Computed values

Within r2SCAN meta-GGA, Mg4ZrGeO8 (#82) is found to have a formation energy referenced to the I-42d phases of Mg2GeO4 and Mg2ZrO4 of 20.16 meV per atom.